Simulation summary

At the r²SCAN+rVV10 level, the etch step (*O)3SiF + MeOH(g) → (*O)2SiF(OCH3) + *OH (MeOH breaking the Si-O back bond) on α-cristobalite SiO2(101) surface with 4.9 single silanols/nm² (periodic slab with a lateral area of 1.63 nm²) shows a newly formed Si–O bond distance in the product state of 1.62 Å and a newly formed O–H bond distance in the product state of 0.98 Å.
At the r2SCAN level, an O atom (bonded to 2 In and 2 Zn; 3.25 Å from the defect) at an O vacancy (charge 0; the missing O was bonded to 2 In, 1 Ga and 1 Zn; nearest metals Ga at 1.8 Å, In at 2.1 Å, In at 2.1 Å, Zn at 2.5 Å and Ga at 3.5 Å) in a-In–Ga–Zn–O with cation ratio In:Ga:Zn = 5:1:3 (remark: not checked against measurements; a learned potential made the glass; with the core hole its sign may differ) shows a ΔE_B(O 1s, initial state) with respect to the pristine-film O average of -0.11 eV and an O 1s binding energy shift without final-state effects, relative to the same atom in the absence of the defect of 0.07 eV.
According to HSE06 ΔSCF on r²SCAN geometries, an O atom (of a hydroxyl; neighbours Ga at 1.88 Å (which has 4 O), Zn at 1.97 Å (4 O), Zn at 2.39 Å (5 O); H at 0.981 Å; 0.98 Å from the defect) at interstitial H (charge +1; as a hydroxyl; nearest metals Ga at 2.3 Å, Zn at 2.4 Å, Zn at 2.7 Å, Zn at 2.7 Å and Ga at 3.2 Å) in a-In–Ga–Zn–O with cation ratio In:Ga:Zn = 1:3:2 (remark: a learned potential made the glass; without the cell's charged background, about 0.2 eV higher per unit of positive charge) has a ΔBE(O 1s) relative to the O mean in the defect-free film of 2.14 eV.
At the CCSD(T)//ωB97X-D3(BJ) level, gaseous Zn(OMe) (name: methoxozinc) (remark: not checked against measurements; the ion is at best metastable) shows an IP_ad of 8.33 eV.
At the HSE06-D3(BJ)//r²SCAN+rVV10 level, the ligand transfer F* + SiCl4 → Cl* + SiFCl3, which hands Cl to a top In atom (originally bonded to 6 F) on InF3(01-12) (1.17 nm² cell) (remark: r2SCAN+rVV10 missed its lab check on barriers) shows a barrier height measured from the adsorbed state of 0.37 eV, a saddle-point energy relative to the separated reactants of -0.10 eV, a barrier for the reverse step, starting from the adsorbed products of 0.99 eV and an overall energy barrier, desorption included (largest energy rise from any state to any later state) of 0.37 eV.
At the HSE06 on r²SCAN+rVV10 geometries level, a monolayer of InSe atop a polar Al2Te3 monolayer isostructural with α-In2Se3 (1×1/1×1 stacking, polar layer strained to match, polarization pointing toward InSe on its tetrahedral side) (remark: not checked against measurements) shows a conduction band offset of InSe relative to the polar layer of -0.998 eV and an E_C of InSe relative to E_vac on the polar-layer side of the stack of -5.421 eV.
At the B2GP-PLYP-D3(BJ)//ωB97X-D3(BJ) level, the gas-phase ion-pair formation e⁻ + Mo(NtBu)F → MoF⁻ + NtBu⁺ (rearranged) + e⁻ (remark: not checked against measurements; a ground state's spin is unsure) shows a thermochemical threshold at 0 K of 10.34 eV.
According to rev-vdW-DF2, SiH adlayer on Si-terminated MnP-type RhSi(011) (b < a < c) (simulation cell of 1.58 nm² in the surface plane) has a work function for an areal density of 0.6 adsorbates per nm² of 4.74 eV, a mean atoms-in-molecules (Bader) net charge per adsorbate at 0.6 per square nanometre of 0.41 e, a work function for an areal density of 2.5 adsorbates per nm² of 4.65 eV, a mean atoms-in-molecules (Bader) net charge per adsorbate at 2.5 per square nanometre of 0.36 e, a work function for an areal density of 5.1 adsorbates per nm² of 4.62 eV and a mean atoms-in-molecules (Bader) net charge per adsorbate at 5.1 per square nanometre of 0.31 e.
At the HSE06 on r²SCAN geometries level, an O atom (bonded to 3 In and 1 Zn at 1.95 to 2.43 Å) in a-In–Ga–Zn–O with cation ratio In:Ga:Zn = 10:1:1 (melt-quench model no. 3, without defects) (remark: such values missed their lab check; a learned potential made the glass) shows a ¹⁷O quadrupole coupling constant (C_Q) of 3.28 MHz.
According to HSE06, interstitial Ti in monoclinic HfO2 [P21/c] (net spin 1 μB at charge -1 and 0 μB at charge -2) (remark: such energies were too low in their lab check) has a Franck-Condon photoionization energy for electron release from charge -2 of 0.90 eV.
At the PBEsol level, h-BN-like Al0.75Sc0.25N with 16.7% Ga substitution on the cation sublattice, layers constrained to be planar (unstressed, disorder represented by a single Al28Sc12Ga8N48 quasirandom cell) shows an a-axis lattice constant of 3.406 Å and a c lattice parameter of 4.309 Å.
At the PBE0-D3(BJ)//ωB97X-D3(BJ) level, the gas-phase dissociative electron attachment e⁻ + WSF4 → WF4⁻ + S (remark: not checked against measurements) shows a thermochemical threshold at 0 K of 3.02 eV.
According to LAK on r²SCAN geometries, an O atom (bonded to 1 Ga and 3 Zn at 1.92 to 2.09 Å) in a-In–Ga–Zn–O with cation ratio In:Ga:Zn = 1:3:6 (melt-quench model no. 2, without defects) (remark: such values missed their lab check; a learned potential made the glass) has a ¹⁷O quadrupole coupling constant (C_Q) of -1.76 MHz.
According to r²SCAN with HSE06 band edges, Al-site Si (SiAl) in corundum (alumina) (growth conditions chosen to minimise the dopant's formation energy, chemical potentials of 0 eV (Si) and -1.44 eV (Al) referenced to the elements) (remark: not checked against measurements) has an E_f(q = +1, E_F = E_VBM) of -3.43 eV, an E_f(q = -1, E_F = E_VBM) of 11.27 eV and a formation energy with the Fermi level at midgap of 0.62 eV.
At the HSE06 level, interstitial O near the interface of amorphous Al2O3 on amorphous InGaZnO4 (1.5 Å into the amorphous InGaZnO4 from interface 1, bonded to 1 O at charge +2, bonded to 1 Al + 1 Ga at charge -2) (remark: one site in one model; includes a wider rearrangement of the stack; the defect moves or rebonds away from this site; not converged with the cell's size; its depth differs with its charge; this method missed its lab check; includes rebonding) shows a ΔQ between the relaxed geometries of charge states +1 and -2 of 36.7 amu^½ Å.
At the B2GP-PLYP-D3(BJ)//ωB97X-D3(BJ) level, the gas-phase dissociative electron attachment e⁻ + AsH2Ph → AsH2 + Ph⁻ (remark: not checked against measurements) shows a thermochemical threshold at 0 K of 2.09 eV.
At the LC-ωPBE-D3(BJ)/SMD//B3LYP-D4 level, OH⁻ attack on the germanium model cluster Ge(GeH3)2F-H in water with cleavage of the Ge–H bond (3 added explicit waters, c(etchant) = 1 mol/L, along the associative path) (remark: this method missed its lab check; rough, as its top isn't a saddle; ωB97M-V's barriers for Ge and SiGe are far above those from measured etch rates) shows a ΔG‡ at 25 °C (maximum rise in G from the reactants or any prior minimum) of 103.8 kJ/mol and a log10 of the reaction rate per bond in 1/s from the Eyring equation at 25 °C with 1 M etchant of -5.4.
At the ωB97M-V//PBE0-D3(BJ) level, gaseous BEt shows a multiplicity (2S + 1) of the ground state of 1.
According to TASK on r²SCAN geometries, 3C-SiC (F-43m) with As on 3.12% of the Si sites (1.5×10²¹ cm⁻³) (periodic array of neutral dopants, at the undoped r2SCAN lattice, no spin-orbit coupling) (remark: not checked against measurements) has a free-electron density normalized to the dopant density (n/N_dop) of 1.
According to r²SCAN-D4//ωB97X-D3(BJ), the gas-phase abstraction Ru(CH2CHCHCH2)(PhEt) + H → Ru(cyclo[C(CH2CH2)CHCHCHCHCH])(CH2CHCHCH2) + H2 (PhEt: ethylbenzene) (remark: the same calculation in ωB97M-V missed its lab check on transition metals' reaction enthalpies) has an enthalpy of reaction at 298 K of -26.7 kJ/mol.
At the HSE06 level, an N vacancy near the interface of Si3N4 on polar GaN surfaces (Ga-face (0001) GaN/a-Si3N4 interface 1, site 3.4 Å into the Si3N4, bonded to 3 Si) (remark: one site in one model; shallow levels aren't counted) shows a stable defect charge at E_F − E_V = 0, with E_V that of GaN of 1 e and a lowest-energy charge state with the Fermi level at the GaN CBM of -1 e.
According to DD-RSH-CAM, Si-site vanadium in sinoite (disilicon dinitride oxide) (remark: this method missed its lab check on levels) has a spectral width of the emission at T = 300 K (e⁻ capture, initial q = 0) of 0.85 eV.
According to rev-vdW-DF2, Ru(C2H5)Cl3* on Al-terminated RuAl(100) has a shortest interfacial Ru–Al bond, adsorbate Ru to surface Al of 2.52 Å, a shortest interfacial C–Al bond, adsorbate C to surface Al of 2.54 Å, a shortest interfacial Cl–Al bond, adsorbate Cl to surface Al of 2.27 Å, a maximum Ru–C bond distance in the adsorbate of 2.38 Å, a r(C–C) within the adsorbate of 1.51 Å and an internal Ru-H bond length of the adsorbate of 1.92 Å.
At the PBE0-D3(BJ)/SMD//B3LYP-D4 level, aqueous-phase scission of the germanium–silicon bond in GeH3-SiH3 (a molecular model for SiGe) by HF (explicit solvation by 3 extra waters, 1 molar etchant, direct channel, not via an adduct) (remark: this method missed its lab check) shows a complexation free energy at 25 °C (reactant complex minus separated reactants) of 24.6 kJ/mol, a ΔG‡ relative to separated reactants (Ge-F forming, Ge-Si breaking, H transfer, 25 °C) of 168.1 kJ/mol and a product-complex free energy at 25 °C, referenced to the free reactants of 32.3 kJ/mol.